compound & case & functional & remark & result \\
\hline
initially bare Ru(10-10), after adsorbing 17.4 Cl per nm² & reaction Cl(g) → Cl(surface), 0.92 nm² cell & r2SCAN+rVV10 & this method missed its lab check; a rebuilt layer, which a real surface needn't reach; its electronic state is in doubt; r2SCAN+rVV10's magnetism here may be an artefact & mean reaction energy between zero coverage and this coverage -2.90 eV \\
O vacancy near the interface of SiO2 on Si3N4 (model 2) & at a depth of 2.2 Å in amorphous SiO$_{2}$ from interface 1, 2-fold coordinated by Si & DFT-HSE06 & one site in one model; this method missed its lab check; includes rebonding & total mass-weighted displacement, +2/0 9.5 amu^½ Å \\
amorphous In-Ga oxide (In:Ga = 2:1) & O atom (bonded to 1 In and 2 Ga; 2.89 Å from the defect) at interstitial H (charge -1; as H on metal; nearest metals Ga at 1.6 Å, In at 2.5 Å, In at 2.8 Å, In at 3.0 Å and Ga at 3.2 Å) & HSE06 on r2SCAN geometries & such values missed their lab check; a learned potential made the glass; usually not the lowest form at this charge & ¹⁷O quadrupole coupling constant (C_Q) 5.52 MHz \\
diamond-cubic germanium & vanadium interstitial defect, at the measured lattice, charge +1, spin 2, about Td symmetry, nucleus: Ge with 4 Ge at 2.45 Å, 4.71 Å from the atom with the most spin, mean of 12 alike & DD-PBE0 on HSE06 geometries & a mean over unlike nuclei or directions & net spin within the atom's Voronoi cell 0.005 electrons \\
the gas-phase ligand exchange TiH2I2 + BH3 → TiH3I + BH2I & - & ωB97X-D3(BJ) & - & ΔS$_{r}$(T = 298 K, P = 1 bar) 11.7 J/(mol K); zero-point energy difference (products minus reactants) -3.7 kJ/mol \\
gas-phase proton-transfer reaction SiHCl$_{3}$ + CH$_{3}$CH$_{2}$OH → SiHCl$_{2}$OCH$_{2}$CH$_{3}$ + HCl & - & r2SCAN-D4//ωB97X-D3(BJ) & - & molar reaction enthalpy Δ$_{r}$H at T = 298 K -27.4 kJ/mol \\
hydroxylated monoclinic HfO$_{2}$ (-111) facet with 2.3 terminal OH and 2.3 μ-OH groups per nm² & N atom (bonded to 2 C and Al, and to Hf of the surface; one of 2 alike) of intact adsorbed Al(NMe2)3, surface coverage 0.76 nm⁻² & PBEsol ΔSCF on r2SCAN+rVV10 geometries & not checked against measurements & shift in nitrogen 1s binding energy from that of N bonded to 2 C and Al in vapor-phase tris(dimethylamino)aluminum (TDMAA) -0.51 eV \\
wz-AlN containing Mg and Hf at overall cation-site fractions of 12.5% and 12.5%, with the dopants arranged in unbroken columns along [0001] & mechanically free, Al$_{36}$Mg$_{6}$Hf$_{6}$N$_{48}$ cell, homogeneous polarity inversion along the layered hexagonal pathway & r2SCAN+rVV10 & - & V/N$_{cation}$ at the transition state 21.05 Å^3; ratio of lattice constants c/a at the transition state 1.276; computed bandgap (at the transition state) 2.64 eV \\